According to DFT (PBEsol), tetragonal AuIn3As2Te2 (P-4m2) (remark: without LO-TO splitting) has a highest Γ-point phonon frequency of 205 cm-1.
At the DFT (PBEsol) level, YPd2Ge2 (I4/mmm) (remark: without LO-TO splitting) shows a highest Γ-point phonon frequency of 272 cm-1.
According to DFT (PBEsol), monoclinic ordered Al0.4Sc0.6N (C2/m) (remark: without LO-TO splitting) has a highest Γ-point phonon frequency of 718 cm-1.
At the DFT (r2SCAN) level, TaNiSi4 (R-3m) (remark: without LO-TO splitting) shows a highest Γ-point phonon frequency of 423 cm-1.